Computed values

Compound; Symmetry; Functional; Remark; Calculated band gap Eg [eV]
Ce1 I4 O12; P4_2/n, No. 86; DFT-HSE06; -; 3.13
Fe1 Rb1 Se3 Zr1; P2_1/m, No. 11; r²SCAN+rVV10; -; 0.28
Dy1 Rb3 Te6 Tm2; C2/m, No. 12; r²SCAN+rVV10; 4f levels left out; 1.61
Ba1 Bi2 Mg2; P-3m1, No. 164; GW (G0W0@r²SCAN); -; 1.42
Mg1 Mn3 O13 P3; P2_1/m, No. 11; DFT-HSE06; -; 2.93
Hg1 I6 In1 V1; P312, No. 149; DFT-HSE06; -; 0.00
Li3TiV3O8; C2/m; DFT-HSE06; -; 2.25
C15H19CoO; P-1, No. 2; DFT-HSE06; -; 3.87